Simulation summary

Cs3CaSnCl7 (space group I4mm), (101) surface | r2SCAN+rVV10 | surface energy: 0.23 J/m2
CuTaTe2 (space group P21/m) | r2SCAN+rVV10 | net magnetic moment: 0.00 μB/atom